{"compound": "CsCdN3O6", "space_group": "R3", "method": "optB88-vdW", "calculated widest gap in the density of states around E_F [eV]": 2.482, "calculated E_LUMO − E_HOMO [eV]": 2.482}
{"compound": "In3GaS3Se3", "space_group": "R3", "method": "r²SCANh", "calculated widest gap in the density of states around E_F [eV]": 0.564, "calculated E_LUMO − E_HOMO [eV]": 0.564}
{"compound": "SiGe", "space_group": "P2_1/m", "system": "As-on-Ge substitution (next to 1 Ge and 3 Si), 25% As-doped", "experimental value": "Si0.5Ge0.5 (alloy, amorphous): optical gap = 1.43 eV (film, hydrogenated a-Si,Ge:H, about 50 at.% Ge, magnetron sputtered, Tauc plot)", "method": "TASK", "calculated widest gap in the density of states around E_F [eV]": 0.602, "calculated E_LUMO − E_HOMO [eV]": 0.000}
{"compound": "In3GaSe4", "space_group": "P-6m2", "method": "LDA", "calculated widest gap in the density of states around E_F [eV]": 0.275, "calculated E_LUMO − E_HOMO [eV]": 0.275}
{"compound": "SnB4O7", "space_group": "Pmn21", "method": "HSE06", "calculated widest gap in the density of states around E_F [eV]": 4.791, "calculated E_LUMO − E_HOMO [eV]": 4.791}
{"compound": "W2SSe3", "space_group": "Pmm2", "system": "Sb substituting for Se (site 1 of 3), 1 in 12", "method": "revM11", "calculated widest gap in the density of states around E_F [eV]": 1.559, "calculated E_LUMO − E_HOMO [eV]": 0.000}
{"compound": "MgAl2O4 (magnesium aluminium oxide)", "space_group": "Cmcm", "system": "Fe-on-Mg substitution, 1 in every 6 substituted", "method": "SCAN", "remark": "doubtful", "calculated widest gap in the density of states around E_F [eV]": 1.292}
{"compound": "MgZn2SeTe2", "space_group": "P3m1", "system": "neutral H interstitial, 24-atom host supercell", "method": "HSE06", "calculated widest gap in the density of states around E_F [eV]": 1.707, "calculated E_LUMO − E_HOMO [eV]": 0.000}